| Compound | Space group | Case | Theory | Remark | Result |
|---|---|---|---|---|---|
| V2AgO4 | I41/amd | spins ferromagnetic | GGA-PBE | - | density of states within about 0.4 eV of the Fermi level 0.749 states/eV per atom; spin polarisation near the Fermi level 97.04 %; largest spin moment on one atom 1.515 μB |
| Y₂O₂Se | I4/mmm | in the Sc₂O₂Se lattice | GGA-PBEsol | - | theoretical smallest direct gap 2.452 eV |
| ScInO3 | P63/mmc | +3% biaxial strain in the (10-10) plane, other dimensions held | GGA-PBEsol | - | mean distance to the nearest neighbour 2.116 Å; shortest distance from In to its first shell of neighbours 2.241 Å; longest distance from In to its first shell of neighbours 2.290 Å |
| CSi₇ | P-4m2 | - | GFN1-xTB (tight binding) | - | shear modulus (Hill average) 52.79 GPa; Young's modulus (Hill average) 135.9 GPa; elastic constant C11 187.9 GPa; elastic constant C12 57.25 GPa; elastic constant C13 78.48 GPa; elastic constant C33 153.6 GPa |
| Bi₃Sb | R3m | under biaxial strain of +0.5% in the (0001) plane | GGA-PBEsol | - | lattice constant a 4.501 Å; lattice constant c 22.91 Å; density 9.280 g/cm³; mean distance to the nearest neighbour 3.047 Å; shortest distance from Sb to its first shell of neighbours 3.020 Å; longest distance from Sb to its first shell of neighbours 3.380 Å |
| Sn2GeSi | P-4m2 | - | LDA | - | volume 26.9 Å³ per atom |
| K₂Te₃ | Pnma | under biaxial strain of +1.5% in the (001) plane | GGA-PBE | doubtful: the k-points may have missed a band edge, or a crossing of bands | theoretical band gap 0.61 eV |
| PbSn₂In₃Li₂ | Pmmm | - | PW91 | - | theoretical band gap 0.00 eV |
| γ-WO₃ | - | +2% biaxial strain in (001), no Poisson relaxation | PET-OMat-S (machine-learned potential) | doubtful | energy relative to the unstrained cell 14.30 meV/atom; mean in-plane stress, positive in tension 6.973 GPa |
| ZnHgCd₂S₄ | P3m1 | - | HSE06@PBE | - | theoretical band gap 1.58 eV |
| Si₄GeSn₃ | P2 | uniaxial [010] strain of +2% | GGA-PBEsol | - | density of states within about 0.2 eV of the Fermi level 0.048 states/eV per atom; energy relative to the unstrained cell 2.400 meV/atom; uniaxial stress, positive in tension 1.562 GPa |
| 1T-PtSe₂ | P-3m1 | - | rev-vdW-DF2 | - | bulk modulus 60 GPa |